NpOSe [P4/nmm], neutral O vacancy, 24-atom cell by r2SCAN -> density of states N(E) averaged over approximately E_F ± 0.4 eV 0.434 states/eV per atom, spin polarisation near the Fermi level 99.30 %, total magnetic moment per cell 26 Bohr magnetons, highest spin magnetic moment among all atomic sites 2.871 Bohr magnetons
TaCoNiSi₃ [R3m, #160], gold-for-cobalt substitution, on 1 of 4 sublattice sites by SG4 (remark: doubtful: the average over energy may be far from the value at the Fermi level itself, and can even change the other way) -> density of states N(E) averaged over approximately E_F ± 0.4 eV 0.364 states/eV per atom
Ag2La4HgSn [Pmmm], Pb substituting for Sn, 1 in 4 by r2SCAN -> density of states N(E) averaged over approximately E_F ± 0.4 eV 0.905 states/eV per atom
Pt₂PdGe [Fmmm, #69], neutral germanium on the palladium site, 32-atom simulation cell by v2-sregTM -> density of states N(E) averaged over approximately E_F ± 0.4 eV 0.412 states/eV per atom
TiAlN₂ [P3m1, #156] by r2SCAN -> density of states N(E) averaged over approximately E_F ± 0.4 eV 0.435 states/eV per atom
MgV₆P₄ [P6̄m2, #187], carbon-for-phosphorus substitution (6-fold site), on 1 of 12 sublattice sites by r2SCAN+SOC -> density of states N(E) averaged over approximately E_F ± 0.4 eV 0.749 states/eV per atom
TaW₃N₄ [Pmm2, #25], neutral interstitial hydrogen, 32-atom simulation cell by HSE06 -> density of states N(E) averaged over approximately E_F ± 0.4 eV 0.328 states/eV per atom
ZrNiCuZn [F4̄3m, #216], platinum-for-nickel substitution, on 1 of 8 sublattice sites by r2SCAN -> density of states N(E) averaged over approximately E_F ± 0.4 eV 0.639 states/eV per atom
NiCuTe₄ [P2/m, #10] by mBEEF -> density of states N(E) averaged over approximately E_F ± 0.4 eV 0.538 states/eV per atom
orthorhombic platinum monosilicide [Pnma, #62] by MS0 -> density of states N(E) averaged over approximately E_F ± 0.4 eV 0.236 states/eV per atom
IrPtCuAl [F4̄3m, #216], iron-for-platinum substitution, on 1 of 8 sublattice sites by r2SCAN -> density of states N(E) averaged over approximately E_F ± 0.4 eV 0.355 states/eV per atom, spin polarisation near the Fermi level -18.66 %, total magnetic moment per cell 3.909 Bohr magnetons, highest spin magnetic moment among all atomic sites 3.196 Bohr magnetons
Nb₃Ru₇Ir₂ [P4̄m2, #115], neutral niobium vacancy (next to 4 Ir and 8 Ru), 48-atom simulation cell by PBEsol (remark: doubtful: the average over energy may be far from the value at the Fermi level itself, and can even change the other way) -> density of states N(E) averaged over approximately E_F ± 0.4 eV 1.045 states/eV per atom